- LiCdTi2Al2Ga2 (space group Fmm2): r2SCAN calculated energy band gap 0.0 eV